Within r2SCAN (VASP, relaxed, arrangements: 3), Si hopping along Si⁰-Si²⁺-O at a Si(001)/SiO2 interface, model A (entry 47: Si-Si 2.36 Å, Si-O-Si 147°) is found to have an energy change in the hop of -1.42 eV.